Formula & Symmetry & System & Functional & Remark & Result \\
\hline
reaction VO(OH)(g) + e⁻ → V(OH)⁺(g) + O(g) + 2e⁻ & - & - & B2GP-PLYP-D3(BJ)//ωB97X-D3(BJ) & not checked against measurements & thermochemical threshold at 0 K 13.38 eV \\
Cl-covered Si(001)-2×1 & - & reaction SiCl2(g) + Cl* → SiCl3* (insertion in a surface bond) at a surface Ge atom next to Si, 2.36 nm² cell & transition-state theory on r2SCAN+rVV10 & not checked against measurements & log10(rate/s⁻¹) per free site from the gas at 1 Torr, 400 °C 1.4; log10(rate/s⁻¹) per free site from the gas at 1 Torr, 600 °C 1.4; log10(rate/s⁻¹) per free site from the gas at 1 Torr, 800 °C 1.5; log10(rate/s⁻¹) per free site from the gas at 1 Torr, 1000 °C 1.5; log k (base 10, s⁻¹) referenced to the adsorbed state, T = 400 °C 10.2; log k (base 10, s⁻¹) referenced to the adsorbed state, T = 600 °C 10.6 \\
the gas-phase dissociative ionization e⁻ + TeH(SH) → TeH⁺ + SH + 2 e⁻ & - & - & B2GP-PLYP-D3(BJ)//ωB97X-D3(BJ) & not checked against measurements & thermochemical threshold at 0 K 11.04 eV \\
BaF₂ & Fm-3m & decohesion between adjacent (211) planes, fluorite structure & r²SCAN & this method missed its lab check; leaves out plastic flow and lattice trapping & lowest mode-I Griffith critical stress intensity K_G among all crack-front directions 0.283 MPa m^0.5; maximum Griffith mode-I fracture toughness over crack-front directions 0.284 MPa m^0.5 \\
Cu(100) with Ag in a quarter of its top layer & - & - & r2SCAN+rVV10 & the added element's arrangement is assumed & E_vac − E_F 4.53 eV \\
clean gold (111) surface & - & ordered monolayer of the thiol C12H10S (R-SH → RS* + ½ H2, R = biphenyl-4-yl), molecular coverage 3.92 nm⁻², 2 per periodic cell & r2SCAN+rVV10 on rev-vdW-DF2 geometries & this kind of calculation missed its lab check; without the metal adatoms that real thiolates bind; such changes were mostly too negative; without the herringbone reconstruction & work function difference (coated minus uncoated) -1.28 eV \\
Br–Pb pair (neutral atoms, isolated) & - & state: lowest found, energy reference: free atoms & scalar-relativistic ωB97M-V & not checked against measurements; lacks spin-orbit coupling, which matters here & V(r = 1.1 Å) 163.4 eV; V(r = 1.2 Å) 107.0 eV; V(r = 1.3 Å) 70.82 eV; V(r = 1.4 Å) 46.94 eV; V(r = 1.5 Å) 30.80 eV; V(r = 1.6 Å) 19.74 eV \\
pristine Co(0001) & - & reaction Ru(EtCp)2 → C14H17Ru* + H* (by C-H scission; Ru(EtCp)2 = bis(ethylcyclopentadienyl)ruthenium) at a full inhibitor layer of 3-hexyne (bound by hexyne → C6H9* + ½ H2; 3.4 per nm²), 1.47 nm² periodic slab, gas held at 10 Pa & transition-state theory on r2SCAN+rVV10 & not checked against measurements; a higher saddle may lie on the way; an unconfirmed saddle; with estimated vibrations & E_a(from adsorbed state, 250 °C) in the Arrhenius rate law 2.03 eV; log10 of the prefactor of the reaction from the adsorbed state in s⁻¹ at 250 °C 13.1; decadic logarithm of the rate coefficient in s⁻¹ for reaction out of the adsorbed state at 250 °C -6.5; log10(k_−1/s⁻¹) for the reverse step at 250 °C 9.8; log10 of the reaction probability per impingement at T = 250 °C -18.7 \\
B–Ti pair (neutral atoms, isolated) & - & lowest electronic state found, head-on collision, vs. center-of-mass energy & scalar-relativistic ωB97M-V & not checked against measurements & r_min at 1 eV 1.397 Å; r_min at 3 eV 1.289 Å; r_min at 10 eV 1.106 Å; r_min at 30 eV 0.913 Å; r_min at 100 eV 0.699 Å; r_min at 300 eV 0.4959 Å \\
the (20-23)[1-210] symmetric tilt grain boundary in AlB2-type TiB2 & - & - & RPBE & not checked against measurements & grain boundary energy per unit area 3.196 J/m2 \\
Si(100)-(2×1), with one Br on each dimer atom & - & one impact of a neutral 25 eV Ar atom, incident along the normal, aimed at a point 0.1 Å from the highest Si atom, on a line that passes 0.77 Å from Br 2.1 Å above the top and 0.10 Å from Si at the top, slab at 0 K, depths below the host's highest atom, negative above it & r2SCAN molecular dynamics & one trajectory, not a mean & slab kinetic energy at 1.2 fs 0.00 eV; slab kinetic energy at 7.1 fs 0.00 eV; slab kinetic energy at 13 fs 0.00 eV; slab kinetic energy at 19.2 fs 0.15 eV; slab kinetic energy at 26.9 fs 3.90 eV; slab kinetic energy at 28.7 fs 6.01 eV \\
GaN & - & Ge-on-N substitution, spin magnetic moments of 2 and 1 μB in charge states +1 and 0, respectively & HISS + one-dimensional multiphonon theory with HSE06 coupling & the carrier changes its orbital on the way; from an extrapolated curve; such values missed their lab check badly, and real capture can be far faster & direct nonradiative multiphonon hole capture cross section at T = 300 K, initial charge state 0 5e-19 cm² \\
Ga₂O₃ in the amorphous state & - & O atom (bonded to 3 Ga; 2.85 Å from the defect) at an O vacancy holding one H (charge -1; as H on metal; the missing O was bonded to 3 Ga; nearest metals Ga at 1.6 Å, Ga at 1.9 Å, Ga at 2.4 Å, Ga at 3.2 Å and Ga at 3.5 Å) & LAK on r2SCAN geometries & such values missed their lab check; a learned potential made the glass; metals trap two of the electrons, and in HSE06 such forms are almost never as stable as charge +1 & electric quadrupole coupling constant C_Q of the O-17 nucleus 5.04 MHz \\
amorphous Al2O3 with 7.2 OH per nm² & - & tricarbonyl(trimethylenemethane)ruthenium adsorbed on a full inhibitor layer of (dimethylamino)trimethylsilane (bound by SiMe3(NMe2) + H* → SiC3H9* + C2H7N; 2.7 per nm²), less one molecule per cell,, 1.11 nm² cell, gas at 10 Pa & transition-state theory on ωB97M-V//r2SCAN+rVV10 & not checked against measurements; one patch of a glass that a learned potential made; the slab has a lower form; with estimated vibrations & log10 of the equilibrium site occupancy (fraction of sites) by the intact molecule at 250 °C, neglecting reactions -6.3 \\
fluorinated monoclinic HfO2(-111), with 18.3 F per nm² & - & reaction Hf* + 4 F* + H(Me2amd)(g) → Hf vacancy + HfF3(Me2amd)(g) + HF(g) (Me2amd = N,N'-dimethylacetamidinate) at a top Hf atom (originally bonded to already come out onto the surface, 6.3 Å from its site, and has 6 F), in a rebuilt form of the surface, 1.31 nm² cell & HSE06-D3(BJ)//r2SCAN+rVV10 & r2SCAN+rVV10 missed its lab check on which materials etch; the surface has many rebuilt forms, and lower ones may exist; the surface is metastable, as it has a lower form & energy of the overall reaction per atom removed 2.78 eV \\
the reaction Mo(CO)3* → Mo(CO)2* + CO* on Mo/N-terminated β-Mo2N(001) & - & - & rev-vdW-DF2 & this method missed its lab check; the saddle has no imaginary mode on a rigid slab & activation energy (E_a) relative to the adsorbed reactant state 0.27 eV \\
WS₂ multilayer with 3 layers ordered AbA, BaB, AbA from bottom to top & - & stacking listed bottom to top, anions in uppercase & HSE06 on r2SCAN+rVV10 geometries & not checked against measurements & calculated VBM–CBM gap 1.81 eV \\
Ba–Pb pair (neutral atoms, isolated) & - & state: lowest found, energy reference: free atoms & scalar-relativistic MP2 & not checked against measurements; lacks spin-orbit coupling, which matters here & V(r = 1.2 Å) 171.7 eV; V(r = 1.3 Å) 117.1 eV; V(r = 1.4 Å) 81.12 eV; V(r = 1.5 Å) 56.66 eV; V(r = 1.6 Å) 39.69 eV; V(r = 1.8 Å) 19.29 eV \\
He–F pair (neutral atoms, isolated) & - & μ < 0 if F is δ−, lowest-energy electronic solution found & scalar-relativistic r2SCAN & - & dipole at 2 Å internuclear separation -0.11 D; dipole at 2.2 Å internuclear separation -0.06 D \\
substitution step from [MoO₂(OH)₂(H₂O)] + C₂H₅NO₂ to [MoO₂(C₂H₄NO₂)(OH)(H₂O)] + H₂O in water & - & ligand, in any protonation state: acetohydroxamate & ωB97M-V/SMD//B3LYP-D4 with no outer waters & not checked against measurements, and ωB97M-V/SMD's mean absolute error on binding constants is 8.1 log units & decadic logarithm of K_eq at 25 °C 6.4; standard-state reaction Gibbs free energy (25 °C) -36.7 kJ/mol \\
gas-phase reaction Ca(dmamp)2 → Ca(dmamp) + dmamp & - & dmamp: 1-dimethylamino-2-methyl-2-propoxo & PBE0-D3(BJ) & - & interatomic distance from calcium to the oxygen atom of the leaving ligand in the reactant 2.124 Å; interatomic distance from calcium to the nitrogen atom of the leaving ligand in the reactant 2.510 Å; cumulative Wiberg-Mayer bond order of the leaving ligand to the remaining fragment 0.38; QTAIM charge of the leaving ligand in the reactant -0.80 e; vertical electronic dissociation energy (unrelaxed fragments) 480 kJ/mol \\
elementary step RhO₂* + * → RhO* + O* on Rh(211) & - & - & harmonic transition-state theory on RPBE//rev-vdW-DF2 & - & log10 of the forward rate coefficient in s⁻¹ at 200 °C 10.1; log10 of the forward rate coefficient in s⁻¹ at 300 °C 10.6; log10 of the forward rate coefficient in s⁻¹ at 400 °C 11.0; base-10 logarithm of the per-site reverse rate constant in s⁻¹ at 300 °C and unit coverages 6.9 \\
Ru(cymene)(chd) adsorbed on Ru(0001) precovered with 5.7 NH per nm² & - & 1.59 nm² cell, chd: 1,3-cyclohexadiene, cymene: p-cymene & RPBE//rev-vdW-DF2 & the same calculation in rev-vdW-DF2 missed its lab check on clean surfaces & adsorbate binding energy (negative = attractive) 0.43 eV \\
ferroelectric LiTaO₃ & R3c & La-on-Li substitution & DD-RSH-CAM & a further charge may be stable & most positive stable charge state 2 e; lowest stable charge state q 0.00 e \\